Computed values

Ag3VTe4 (Pmn21)
functional: r2SCAN+rVV10
electrons per atom (filled shells, Ag 4d): 9.9
band centre from the valence band top (filled shells, Ag 4d): -4.32 eV
electrons per atom (filled shells, V 3d): 3.8
band centre from the valence band top (filled shells, V 3d): -2.09 eV
electrons per atom (filled shells, Te 5s): 1.8
band centre from the valence band top (filled shells, Te 5s): -11.35 eV